## monoclinic Tl3CdCl5 (#12)
G0W0 from r2SCAN (with r2SCAN's spin-orbit coupling added) results
calculated min. direct gap (G0W0, incl. SOC): 4.40 eV
calculated energy of the minimum direct gap above Eg in G₀W₀ with SO coupling: 0.28 eV

## Ca7Cd4Sb4Te5 (R-3m)
G0W0 from r2SCAN (with r2SCAN's spin-orbit coupling added) results
calculated min. direct gap (G0W0, incl. SOC): 1.36 eV
calculated energy of the minimum direct gap above Eg in G₀W₀ with SO coupling: 0.00 eV